DFT results

## triclinic AsZn in #2
r²SCAN results
real dielectric function ε1(633 nm): 16
dielectric loss factor ε″ at 633 nm wavelength: 9.9

## RbMnTe2 in I-4m2
r2SCAN+rVV10 results
real dielectric function ε1(633 nm): 3.0
dielectric loss factor ε″ at 633 nm wavelength: 0.33

## monoclinic La₂NiSi₂ in #12
r²SCAN results
real dielectric function ε1(633 nm): 4.5
dielectric loss factor ε″ at 633 nm wavelength: 16

## In6Ga8Sn in R-3
r²SCAN results
real dielectric function ε1(633 nm): -31
dielectric loss factor ε″ at 633 nm wavelength: 26

## rhombohedral Pt in #166
r²SCAN results
real dielectric function ε1(633 nm): -23
dielectric loss factor ε″ at 633 nm wavelength: 20

## orthorhombic IrNi₂ in #63
r²SCAN results
real dielectric function ε1(633 nm): -18
dielectric loss factor ε″ at 633 nm wavelength: 34

## tetragonal Al₄Ta₂Y in #139
r²SCAN results
real dielectric function ε1(633 nm): 6.6
dielectric loss factor ε″ at 633 nm wavelength: 20

## monoclinic BBr₃C₂Gd₄ in #11
r²SCAN results
real dielectric function ε1(633 nm): 6.3
dielectric loss factor ε″ at 633 nm wavelength: 4.5